We ran LAK on r2SCAN geometries on a Ga atom (neighbours O at 1.81, 1.83, 1.86 and 1.94 Å; nearest metal Zn at 2.90 Å; 2.38 Å from the defect) at interstitial H (charge +1; as a hydroxyl; nearest metals Ga at 2.4 Å, Ga at 2.6 Å, Zn at 2.7 Å, Zn at 2.9 Å and In at 3.2 Å) in InGaZnO4 in a low-density amorphous state at 4.75 g/cm³ (remark: such values missed their lab check; a learned potential made the glass) and found that its ⁷¹Ga QCC (C_Q) is 20.9 MHz and its η (EFG) is 0.20.

We ran DFT (r2SCAN) on a Ga atom (with a share of the trapped electrons; neighbours O at 1.85, 1.85 and 1.97 Å; nearest metal In at 2.77 Å; 5.24 Å from the defect) at interstitial H (charge -1; as a hydroxyl; nearest metals Ga at 2.4 Å, Zn at 2.6 Å, Ga at 2.6 Å, Ga at 2.6 Å and In at 2.9 Å) in non-crystalline In–Ga–Zn oxide with [In]:[Ga]:[Zn] = 2:1:1 (remark: such values missed their lab check; a learned potential made the glass; the structure isn't a minimum in HSE06; metals trap two of the electrons, and in HSE06 such forms are almost never as stable as charge +1; includes a lasting rearrangement of the glass) and found that its ⁷¹Ga QCC (C_Q) is 16.5 MHz and its η (EFG) is 0.70.

We ran LAK on r2SCAN geometries on a Ga atom (bonded to 4 O; 1.94 Å from the defect) at an O vacancy (charge 0; the missing O was bonded to 3 Ga; nearest metals Ga at 1.6 Å, Ga at 1.6 Å, Ga at 1.9 Å, Ga at 3.4 Å and Ga at 3.5 Å) in Ga2O3 (amorphous) (remark: such values missed their lab check; a learned potential made the glass) and found that its ⁷¹Ga QCC (C_Q) is -22.3 MHz.

We ran HSE06 on r2SCAN geometries on a Ga atom (bonded to 5 O; 3.87 Å from the defect) at interstitial H (charge +1; as a hydroxyl; nearest metals Zn at 2.4 Å, Zn at 2.5 Å, Ga at 2.6 Å, Zn at 2.7 Å and In at 2.7 Å) in non-crystalline In–Ga–Zn oxide with [In]:[Ga]:[Zn] = 1:3:2 (remark: such values missed their lab check; a learned potential made the glass) and found that its ⁷¹Ga QCC (C_Q) is -20.3 MHz.

We ran DFT (r2SCAN) on a Ga atom (bonded to 5 O; to 4 O without the defect; 2.99 Å from the defect) at an O vacancy (charge +2; the missing O was bonded to 2 In and 1 Ga; nearest metals In at 2.2 Å, In at 2.5 Å, Ga at 3.0 Å, Ga at 3.1 Å and In at 3.3 Å) in non-crystalline In–Ga–Zn oxide with [In]:[Ga]:[Zn] = 3:1:2 (remark: such values missed their lab check; a learned potential made the glass; includes a lasting rearrangement of the glass) and found that its ⁷¹Ga QCC (C_Q) is 13.5 MHz and its η (EFG) is 0.30.

We ran LAK on r2SCAN geometries on a Ga atom (bonded to 4 O; to 5 O without the defect; 3.37 Å from the defect) at an O vacancy (charge +2; the missing O was bonded to 3 In and 1 Ga; nearest metals Ga at 1.6 Å, In at 2.1 Å, In at 2.5 Å, In at 2.8 Å and In at 3.3 Å) in non-crystalline In–Ga–Zn oxide with [In]:[Ga]:[Zn] = 4:1:1 (remark: such values missed their lab check; a learned potential made the glass) and found that its ⁷¹Ga QCC (C_Q) is 23.8 MHz.

We ran DFT (r2SCAN) on a Ga atom (bonded to 4 O; 2.17 Å from the defect) at an O vacancy (charge +2; the missing O was bonded to 3 Ga; nearest metals Ga at 2.2 Å, Ga at 2.2 Å, Ga at 2.8 Å, Ga at 3.3 Å and Zn at 3.4 Å) in a-Ga-Zn-O (cation ratio Ga:Zn = 2:1) (remark: such values missed their lab check; a learned potential made the glass; includes a lasting rearrangement of the glass) and found that its ⁷¹Ga QCC (C_Q) is -19.9 MHz and its η (EFG) is 0.86.

When a Ga atom (bonded to 4 O; 3.86 Å from the defect) at interstitial H (charge -1; as H on metal; nearest metals Zn at 1.8 Å, In at 1.9 Å, Zn at 2.8 Å, Ga at 3.0 Å and Zn at 3.2 Å) in non-crystalline In–Ga–Zn oxide with [In]:[Ga]:[Zn] = 1:2:1 is calculated with LAK on r2SCAN geometries (remark: such values missed their lab check; a learned potential made the glass; usually not the lowest form at this charge; includes a lasting rearrangement of the glass; the sign means little, as η is near 1), the ⁷¹Ga QCC (C_Q) is 11.3 MHz.